Computed values

Crystal, Case, Theory, Remark, C_Q(⁶⁷Zn) [MHz]
amorphous InGaZnO4, "Zn atom (bonded to 5 O; 3.88 Å from the defect) at interstitial H (charge -1; as H on metal; nearest metals Ga at 1.6 Å, In at 2.5 Å, In at 2.8 Å, In at 3.1 Å and Ga at 3.2 Å)", HSE06 on r2SCAN geometries, such values missed their lab check; a learned potential made the glass; usually not the lowest form at this charge, 15.7